Simulation summary

Task: estimate the SG4 result for the Ag8Ga(100) surface [I4/mmm] (8.5 Å film).
Answer: calculated band gap E_g 0.00 eV

Q: What does HSEsol give for a slab cut parallel to the (110) plane of Ba5Mg4Ga (about 9 Å thick ({110} on the underlying cubic axes), with Sn for the outermost Ga)?
A: The calculated band gap E_g is 0.00 eV.

Experimentally, KBr (Fm-3m) has a band gap of 7.4 eV.
Q: What does hybrid DFT (HSE06) give for rock-salt KBr?
A: The calculated band gap E_g is 5.54 eV.

Q: What does hybrid DFT (HSE06) give for CsBaTeF [P4/nmm]?
A: The calculated band gap E_g is 2.06 eV.

Q: What does hybrid DFT (HSE06) give for the Ca2CrN3(100) surface [P-1] (4.7 Å film)?
A: The calculated band gap E_g is 1.84 eV.

Task: estimate the DFT (LDA) result for the Zr2Te(100) surface [C2/m] (7.6 Å film).
Answer: calculated band gap E_g 0.00 eV

Q: What does DFT (r2SCAN) give for the PtAg8(001) surface [I4/mmm] (8.0 Å film)?
A: The calculated band gap E_g is 0.00 eV.

Q: What does hybrid DFT (HSE06) give for the (110) surface of Ti2Ru3Ni2Al3 [P4mm] (4.3 Å film)?
A: The calculated band gap E_g is 0.00 eV.